DFT results

Q: What does LDA give for PbSnSTe in Pmm2 (-3% biaxial strain in the (001) plane)?
A: The computed Eg is 0.00 eV.

Task: estimate the PBEsol result for ReGa2 in P63/mmc, hexagonal.
Answer: N(E) within ~0.2 eV of EF 0.347 states/eV per atom, Drude ħω_p (rms average over x, y and z) 3.641 eV, ħω_p,ab 3.818 eV, Drude plasma frequency for light polarized along c 3.258 eV, orientation-averaged ρλ product 18.15 10⁻¹⁶ Ω m² and basal-plane resistivity scaling figure of merit (ρ0λ) 17.20 10⁻¹⁶ Ω m²

Task: estimate the PBE result for InGa2AlO6 in R3, rhombohedral (+1% biaxial strain in (0001), no Poisson relaxation).
Answer: strain energy 2.849 meV/atom and ⟨σ∥⟩ (tension positive) 4.668 GPa

Q: What does GFN1-xTB (tight binding) give for MoWSe4 in P-3m1, trigonal?
A: The volume is 19.3 Å^3/atom.

Q: What does rSCAN give for MoAl in Cmmm, orthorhombic (+4.5% strain applied along the [100] axis) (remark: doubtful)?
A: The Fermi-surface average of vF is 6.319 10⁵ m/s.

Q: What does r2SCAN give for CaCo2O4 in Cmcm, orthorhombic ((001) in-plane biaxial strain of -2.25%)?
A: The computed Eg is 0.91 eV.

Task: estimate the RPBE result for In4Al2P3As3 in P3m1, trigonal.
Answer: me* 0.06 mₑ

Task: estimate the HSE06@PBE result for RbKAs2F12 in P-1, triclinic ((001) in-plane biaxial strain of +0.8%).
Answer: computed direct band gap 7.768 eV